Calculated properties

Calculations on an O atom (bonded to 4 In; 3.40 Å from the defect) at an O vacancy (charge 0; the missing O was bonded to 4 In; nearest metals In at 1.6 Å, In at 2.0 Å, In at 2.2 Å, In at 2.6 Å and Ga at 3.7 Å) in amorphous In-Ga-Zn oxide (In:Ga:Zn = 4:1:1) with r²SCAN (remark: such values missed their lab check; a learned potential made the glass; it may ionize in a larger cell) yield a ¹⁷O NMR quadrupolar coupling parameter C_Q of -2.71 MHz and a η$_Q$ of 0.84.